DFT results

* MgZn2Cd4O7 (Imm2): r2SCAN+D4 hole effective mass (harmonic mean over directions) 0.414 m_0
* PbMg3TeSSe2 (Cm): PBEsol (remark: doubtful) hole effective mass (harmonic mean over directions) 0.833 m_0
* ZrSiN2O (Cc): r²SCAN (remark: doubtful) hole effective mass (harmonic mean over directions) 2.024 m_0
* YAlO3 (R32): PBEsol (remark: doubtful) hole effective mass (harmonic mean over directions) 1.685 m_0
* CaSnN2 (I-42d): PBEsol hole effective mass (harmonic mean over directions) 0.679 m_0
* Li2AcAlSe3S (Cm): PBEsol hole effective mass (harmonic mean over directions) 0.602 m_0, G_VRH 26.39 GPa, Young's modulus (Voigt–Reuss–Hill average) 67.77 GPa, Poisson's ratio (Voigt–Reuss–Hill average) 0.284, polycrystalline longitudinal elastic wave velocity vl 4.198 km/s
* Sr6Sb2AsBr3 (C2/m): mTASK hole effective mass (harmonic mean over directions) 0.878 m_0
* Hf2SSe3 (P-3m1): r2SCAN+rVV10 hole effective mass (harmonic mean over directions) 0.283 m_0
* BePbS2 (C2/m): r²SCAN (remark: doubtful: it relaxed to a cell whose proportions differ from the given one's by over 8%) hole effective mass (harmonic mean over directions) 0.508 m_0
* Ag3AuTe2 (R32): LDA hole effective mass (harmonic mean over directions) 0.750 m_0
* Sr3SeTe2 (Immm): PBEsol hole effective mass (harmonic mean over directions) 0.362 m_0, G_VRH 23.88 GPa, Young's modulus (Voigt–Reuss–Hill average) 59.32 GPa, Poisson's ratio (Voigt–Reuss–Hill average) 0.242, polycrystalline longitudinal elastic wave velocity vl 3.795 km/s
* CsInCl2 (R-3m): r²SCAN (remark: doubtful) hole effective mass (harmonic mean over directions) 1.897 m_0